Calculated properties

compound & symmetry & case & method & remark & result \\
\hline
CH3CH2NHCH3/δ-Ni2Si(100) (Ni-terminated, axes b < a < c) & - & - & optB88-vdW//rev-vdW-DF2 & the same calculation in rev-vdW-DF2 missed its lab check on binding energies & ΔG_ads (harmonic approximation, 200 °C, 10 Pa) -0.28 eV; ΔG_ads (harmonic approximation, 300 °C, 10 Pa) -0.02 eV; ΔG_ads (harmonic approximation, 400 °C, 10 Pa) 0.24 eV \\
the gas-phase dissociative electron attachment e⁻ + Nb(O)Me → NbMe + O⁻ & - & - & PBE0-D3(BJ)//ωB97X-D3(BJ) & not checked against measurements & thermodynamic threshold (T = 0 K) 5.98 eV \\
gaseous C3H8⁺ & - & doublet, cation of: propane & ωB97X-D3(BJ) & - & q_Hirshfeld per CH3 group 0.37 e; Hirshfeld charge summed over the atoms of the CH2 moiety 0.26 e; Hirshfeld spin population per CH3 group (minimum value) 0.36; Hirshfeld spin pop. per CH3 group (max) 0.37; Hirshfeld spin population on the CH2 group 0.27 \\
La:ZrO2 (polar Pca2_1, 12.5% cation substitution, adjacent cation planes ⊥ a filled in sequence, compensating vacancies on 3.12% of O sites) & - & σ = 0, Zr28La4O62 supercell & r²SCAN & not checked against measurements; a more distorted form of the stress-free polar phase is lower & mean optical dielectric constant 4.93 \\
Al(CH3)3 on mono-Br-terminated Si(100)-2×1 (one Br per dimer atom) & - & non-dissociative adsorption, θ = 0.85 nm⁻² & r2SCAN+rVV10 & not checked against measurements; counts from the monomer, though the vapour can be largely dimers; at best metastable, as a reacted form is lower in r2SCAN+rVV10 & adsorption energy, defined as E(adsorbate/surface) − E(surface) − E(free adsorbate) -0.44 eV \\
amorphous HfO2 with 6.7 OH per nm² & - & tetrakis(tert-butoxo)hafnium adsorbed on a full inhibitor layer of ethanol (bound by EtOH + OH* → C2H5O* + H2O; 5.9 per nm²), 1.19 nm² cell & transition-state theory on r2SCAN+rVV10 & not checked against measurements; crowded by its periodic images; one patch of a glass that a learned potential made; with estimated vibrations & activation energy for molecular desorption from the Arrhenius equation at 250 °C 0.87 eV; log10(ν_des / s⁻¹) for desorption of the intact molecule at 250 °C 20.8; log10(k_des/s⁻¹) for molecular desorption at 150 °C 10.4; log10(k_des/s⁻¹) for molecular desorption at 250 °C 12.5 \\
HfZrO4 & #7 & oxygen vacancy neighboring a hydrogen interstitial defect, polar orthorhombic phase, Hf and Zr in alternate (001) planes, charge -2, spin 1/2, on the O site with 1 Hf and 2 Zr at a mean 2.11 Å, about C1 symmetry, nucleus: Zr with 1 H at 1.99 Å and 6 O at 2.12 to 2.48 Å, with the most spin & r2SCAN on HSE06 geometries & not checked against measurements & ⁹¹Zr quadrupole coupling constant CQ 21.8 MHz \\
amorphous SiO2 with 4.1 OH per nm² & - & etch step (*O)SiF3 + HF(g) → *OH + SiF4(g) (HF breaking the last Si-O back bond, with a neighbouring group of the surface as the proton's relay; once the site has reacted with 1 HF), at a site where one Si atom starts bonded to F at 1.56, F at 1.57, F at 1.57, O at 1.59 Å, 1.45 nm² cell & HSE06-D3(BJ)//r2SCAN+rVV10 & not checked against measurements; a better way to the gas may need less; one patch of a glass that a learned potential made; one site of one small amorphous model; the surface is metastable, as it has a lower form & E_des(product) 0.36 eV \\